Q: What does DD-PBE0 on HSE06 geometries give for the Cd_{Ga}-Zn_{Ga} associate in wurtzite GaN [P63mc] (charge 0, spin 1, about C1 symmetry, nucleus: Ga with 4 N at 1.94 to 1.95 Å, 4.77 Å from the atom with the most spin) (remark: the isotropic part lacks core polarization)?
A: The ⁶⁹Ga isotropic hyperfine coupling is -34.9 MHz and the Ga-69 dipolar hyperfine constant A_dip (A∥ = A_iso + 2A_dip) is 0.60 MHz.

Q: What does DD-PBE0 on HSE06 geometries give for Ta on Ga's site in β-Ga2O3 [C2/m] (charge +1, spin 1/2, on the Ga site with 6 O at a mean 2.00 Å, about Cs symmetry, nucleus: Ga with 4 O at 1.82 to 1.89 Å, 3.49 Å from the atom with the most spin, mean of 2 alike) (remark: sensitive to the k-mesh; rough, as it's sensitive to the k-mesh; the isotropic part lacks core polarization)?
A: The ⁶⁹Ga isotropic hyperfine coupling is 11.4 MHz and the Ga-69 dipolar hyperfine constant A_dip (A∥ = A_iso + 2A_dip) is 0.59 MHz.

Q: What does PBEsol on HSE06 geometries give for the B_{Ga}-O_{As} associate in zinc-blende GaAs [F-43m] (charge 0, spin 1/2, about C3v symmetry, nucleus: Ga with 4 As at 2.45 to 2.47 Å, 3.61 Å from the atom with the most spin, mean of 3 alike) (remark: this charge is never the stable one; the isotropic part lacks core polarization)?
A: The ⁶⁹Ga isotropic hyperfine coupling is 270 MHz and the Ga-69 dipolar hyperfine constant A_dip (A∥ = A_iso + 2A_dip) is 6.48 MHz.